Simulation summary

formula	symmetry	theory	remark	ΔE$_{mix}$ vs. P63/mmc Nb$_2$Mn$_3$Al and P63/mmc Nb$_2$Fe$_3$Al [meV atom⁻¹]
Nb2MnFe2Al	Cmcm	MS1	doubtful: it includes the strain energy of another functional's geometry	-29.57